Computed values

At the rev-vdW-DF2 level, an ordered monolayer of the sulfonic acid C12H26O3S (R-SO3H → RSO3* + ½ H2, R = dodecyl) on unmodified nickel (111) (surface density 4.81 molecules per nm², 1 in each cell) (remark: this kind of calculation missed its lab check; such tilts were far too large) shows an inclination of the molecular tails to the surface normal of 30 °.

According to rev-vdW-DF2, an ordered monolayer of the amine C4H11N (R-NH2 → RNH2*, R = butyl) on bare wurtzite ZnO(10-10) (2.98 molecules per nm², 1 per cell) (remark: this kind of calculation missed its lab check; such tilts were far too large) has an inclination of the molecular tails to the surface normal of 76 °.

At the rev-vdW-DF2 level, an ordered monolayer of the phosphonic acid C8H19O3P (R-PO(OH)2 → RPO3H* + H*, R = octyl, H* on a surface anion) on bare rutile GeO2(110) (2.8 molecules per nm², 1 per cell) (remark: this kind of calculation missed its lab check; sensitive to the slab's thickness; such tilts were far too large) shows an inclination of the molecular tails to the surface normal of 60 °.

At the rev-vdW-DF2 level, an ordered monolayer of the sulfonic acid C12H26O3S (R-SO3H → RSO3* + ½ H2, R = dodecyl) on unmodified aluminum (111) (surface density 3.63 molecules per nm², 1 in each cell) (remark: this kind of calculation missed its lab check; such tilts were far too large) shows an inclination of the molecular tails to the surface normal of 48 °.

At the rev-vdW-DF2 level, an ordered monolayer of the alcohol C8H18O (R-OH → RO* + H*, R = octyl, H* on a surface anion) on clean rutile SnO2 (110) surface (surface density 2.33 molecules per nm², 1 in each cell) (remark: this kind of calculation missed its lab check; sensitive to the slab's thickness; such tilts were far too large) shows an inclination of the molecular tails to the surface normal of 66 °.

At the rev-vdW-DF2 level, an ordered monolayer of the sulfonic acid C18H38O3S (R-SO3H → RSO3* + ½ H2, R = octadecyl) on unmodified platinum (111) (surface density 5 molecules per nm², 1 in each cell) (remark: this kind of calculation missed its lab check; such tilts were far too large; includes a rearrangement of the surface) shows an inclination of the molecular tails to the surface normal of 34 °.

At the rev-vdW-DF2 level, an ordered monolayer of the carboxylic acid C11H5F17O2 (R-COOH → RCOO* + ½ H2, R = 1H,1H,2H,2H-perfluorodecyl) on bare (110)-oriented NiAl surface (surface density 2.89 molecules per nm², 1 in each cell) (remark: this kind of calculation missed its lab check; such tilts were far too large) shows an inclination of the molecular tails to the surface normal of 48 °.

At the rev-vdW-DF2 level, an ordered monolayer of the amine C10H6F17N (R-NH2 → RNH2*, R = 1H,1H,2H,2H-perfluorodecyl) on bare tetragonal SrTiO3(001), TiO2-ended (surface density 3.3 molecules per nm², 1 in each cell) (remark: this kind of calculation missed its lab check; such tilts were far too large) shows an inclination of the molecular tails to the surface normal of 40 °.

According to rev-vdW-DF2, an ordered monolayer of the carboxylic acid C5H10O2 (R-COOH → RCOO* + H*, R = butyl, H* on a surface anion) on bare (001)-oriented monoclinic ZrO2 surface (surface density 3.73 molecules per nm², 1 in each cell) (remark: this kind of calculation missed its lab check; such tilts were far too large; includes a rearrangement of the surface) has an inclination of the molecular tails to the surface normal of 59 °.

At the rev-vdW-DF2 level, an ordered monolayer of the thiol C11H22S (R-SH → RS* + ½ H2, R = undec-10-enyl) on unmodified cobalt (0001) (surface density 4.76 molecules per nm², 1 in each cell) (remark: this kind of calculation missed its lab check; such tilts were far too large) shows an inclination of the molecular tails to the surface normal of 34 °.

According to rev-vdW-DF2, an ordered monolayer of the carboxylic acid C13H23F3O2 (R-COOH → RCOO* + ½ H2, R = 12,12,12-trifluorododecyl) on unmodified iridium (111) (surface density 3.14 molecules per nm², 1 in each cell) (remark: this kind of calculation missed its lab check; such tilts were far too large) has an inclination of the molecular tails to the surface normal of 54 °.

At the rev-vdW-DF2 level, an ordered monolayer of the silanetriol C6H7F9O3Si (O-H* + R-Si(OH)3 → O-Si(OH)2R* + H2O, R = 1H,1H,2H,2H-perfluorohexyl) on surface-hydroxylated alpha-Al2O3(0001) with bridged OH groups at an areal density of 15.3 nm⁻² (surface density 2.56 molecules per nm², 1 in each cell) (remark: this kind of calculation missed its lab check; such tilts were far too large; the silanes aren't cross-linked) shows an inclination of the molecular tails to the surface normal of 41 °.

According to rev-vdW-DF2, an ordered monolayer of the phosphonic acid C11H23O3P (R-PO(OH)2 → RPO3H* + ½ H2, R = undec-10-enyl) on unmodified silver (111) (surface density 4.63 molecules per nm², 1 in each cell) (remark: this kind of calculation missed its lab check; such tilts were far too large) has an inclination of the molecular tails to the surface normal of 37 °.

According to rev-vdW-DF2, an ordered monolayer of the thiol C12H26S (R-SH → RS* + ½ H2, R = dodecyl) on bare (100)-oriented ZrN surface (surface density 3.18 molecules per nm², 1 in each cell) (remark: this kind of calculation missed its lab check; such tilts were far too large) has an inclination of the molecular tails to the surface normal of 57 °.

At the rev-vdW-DF2 level, an ordered monolayer of the thiol C6H5F9S (R-SH → RS* + H*, R = 1H,1H,2H,2H-perfluorohexyl, H* on a surface anion) on bare (001)-oriented monoclinic HfO2 surface (surface density 1.9 molecules per nm², 1 in each cell) (remark: this kind of calculation missed its lab check; such tilts were far too large; includes a rearrangement of the surface) shows an inclination of the molecular tails to the surface normal of 70 °.

According to rev-vdW-DF2, an ordered monolayer of the phosphonic acid C10H6F17O3P (R-PO(OH)2 → RPO3H* + H*, R = 1H,1H,2H,2H-perfluorodecyl, H* on a surface anion) on bare AlN(10-10) (3.24 molecules per nm², 1 per cell) (remark: this kind of calculation missed its lab check; such tilts were far too large; protons moved, so the layer isn't quite the equation's product) has an inclination of the molecular tails to the surface normal of 39 °.